Calculated properties

When HLiO [P4/nmm, #129] is calculated with PBE0, the calculated E_gap is 6.58 eV.